Simulation summary

1. RhCo3 [#123]: PBEsol K0 234 GPa
2. In3Al2N4As [R3m], (11-20) surface, 5.3 Å film: r2SCAN electron affinity χ 4.52 eV